Formula; System; Functional; Remark; Result
the reaction Ru(CH2CHCHCH2)(PhEt)* → Ru(PhEt)* + CH2CHCHCH2* on Ru(0001) precovered with 7.5 CO per nm²; 1.59 nm² cell, PhEt: ethylbenzene; harmonic transition-state theory on rev-vdW-DF2; "this method missed its lab check on clean surfaces' barriers; a lower path may have been missed; only an estimate, as no saddle converged; may be too fast, as any rise to the separated fragments isn't counted"; log10 of the reaction probability per collision from the gas (300 °C, if the layer doesn't block it) -1.0
amorphous Ga-Zn mixed oxide with a molar Ga-to-Zn ratio of 1:5; "Ga atom (with a share of the trapped electrons; neighbours O at 1.85, 1.86 and 1.95 Å; nearest metal Zn at 2.45 Å; 1.65 Å from the defect) at an O vacancy (charge 0; the missing O was bonded to 1 Ga and 2 Zn; nearest metals Zn at 1.6 Å, Zn at 1.6 Å, Ga at 1.6 Å, Zn at 3.2 Å and Zn at 3.4 Å)"; r2SCAN; a learned potential made the glass; gain of s electrons in the atom's sphere (relative to the same atom without the defect) 0.08
a-In–Ga–Zn–O with cation ratio In:Ga:Zn = 1:4:1; "O atom (bonded to 2 Ga and 1 Zn; 3.71 Å from the defect) at an O vacancy holding two H (charge +2; as one H on metal and a hydroxyl; the missing O was bonded to 1 In, 1 Ga and 1 Zn; nearest metals Ga at 2.0 Å, In at 2.2 Å, Zn at 2.2 Å, Ga at 3.2 Å and Ga at 3.8 Å)"; HSE06 on r2SCAN geometries; "such values missed their lab check; a learned potential made the glass"; quadrupole coupling C_Q of ¹⁷O 5.37 MHz
reaction MnH(CO)4(g) + e⁻ → MnH(CO)3⁺(g) + CO(g) + 2e⁻; -; CCSD(T)//ωB97X-D3(BJ); "not checked against measurements; a large triples correction; a ground state's spin is unsure"; thermochemical threshold energy at 0 K 8.69 eV
TiN(001)/m-HfO2(010)/TiN(001) (+7.5 O/nm²); "N atom (bonded to 1 N at 1.40 Å and 3 Ti at 2.00 to 2.08 Å; bonded to the added N; in the electrode's outer plane) at interstitial N (in the electrode's outer plane) in a stack"; LAK ΔSCF on r2SCAN geometries; "atoms' shifts narrowly missed their lab check; one small model of the interface; includes a wider rearrangement of the stack"; "core-level N 1s binding energy (from the Fermi level, calibrated to one measured line) 397.34 eV; core-level N 1s binding-energy shift (relative to the mean line inside the electrode without the defect) 0.34 eV"
the sixth transition state in the aqueous cleavage of the Si-N bond of Si(NH2)F2-NHSiH3 (a cluster model of silicon nitride) by HF with H3PO4; "3 further explicit waters, etchant at 1 mol/L, its parts already together, associative path; at this point: Si-N breaks and H transfer"; B3LYP-D4/C-PCM; -; "Si-N distance (bond to the leaving group) 3.113 Å; magnitude of the imaginary frequency 66 cm-1"
amorphous SiO2 terminated with free OH groups at 1.4 per nm²; "etch step (*O)2Si(OH)2 + H2O(g) → (*O)Si(OH)3 + *OH (H2O breaking the Si-O back bond; once the site has reacted with 1 H2O), Si site with initial Si-O bond lengths of 1.61, 1.62, 1.63 and 1.63 Å, cleavage of the 1.63 Å bond, 1.45 nm² surface cell"; rev-vdW-DF2//r2SCAN+rVV10; "r2SCAN+rVV10 missed its lab check on barriers; a higher saddle may lie on the way; one patch of a glass that a learned potential made; one site of one small amorphous model; the surface is metastable, as it has a lower form"; "activation barrier (from the adsorbed state) 1.35 eV; transition-state energy (relative to the separated reactants) 0.72 eV; reverse barrier 0.94 eV"
otherwise H-covered 3C-SiC(001)-2×1; reaction H(g) + CH3* → CH2* + H2(g) (abstraction by a radical) at a surface Si atom, a neighbouring Si bears H, 1.52 nm² cell; r2SCAN+rVV10; "this method missed its lab check on barriers; a lower path may exist"; "transition-state energy (relative to the separated reactants) 0.13 eV; reverse barrier (from the adsorbed products) 0.57 eV"